| compound | space group | method | RPA relative energy of the rock-salt structure [meV atom⁻¹] |
|---|---|---|---|
| AlSb | F-43m | the RPA on a second structure type (on r2SCAN's orbitals) | 278 |
| wurtzite GaP | - | the RPA on a second structure type (on r2SCAN's orbitals) | 485 |